Calculated properties

[PET-MAD-S 1.6 (machine-learned potential)] orthorhombic Cd4SSeTe2 (Pmm2, #25): lowest optical phonon at the zone centre (negative if imaginary) = -37.40 cm⁻¹
[SevenNet-l3i5 (machine-learned potential)] tetragonal AuAlSnS4 (I-4, #82), using the AgAlSnS4 cell parameters: lowest optical phonon at the zone centre (negative if imaginary) = -26.46 cm⁻¹
[PET-OMat-S (machine-learned potential)] tetragonal ScRhCuSi2 (I-4m2, #119): lowest optical phonon at the zone centre (negative if imaginary) = 129.1 cm⁻¹
[MACE-MPA-0 (machine-learned potential)] cubic tungsten triselenide (Im-3, #204), -2% (001) biaxial strain: lowest optical phonon at the zone centre (negative if imaginary) = 35.82 cm⁻¹
[r2SCAN] monoclinic BaAg2TiF8 (P2/m, #10), 4 GPa: lowest optical phonon at the zone centre (negative if imaginary) = 47.05 cm⁻¹, mean electronic relative permittivity = 2.920, long-wavelength refractive index (mean over directions) = 1.709
[r2SCAN] rhombohedral Ga5N3As2 (R3m, #160), 5 GPa: lowest optical phonon at the zone centre (negative if imaginary) = 46.24 cm⁻¹
[PBEsol] orthorhombic Pb2ZnSSe2 (Imm2, #44): lowest optical phonon at the zone centre (negative if imaginary) = -95.82 cm⁻¹
[MACE-MPA-0 (machine-learned potential)] hexagonal Zr2In (P63/mmc, #194): lowest optical phonon at the zone centre (negative if imaginary) = 67.81 cm⁻¹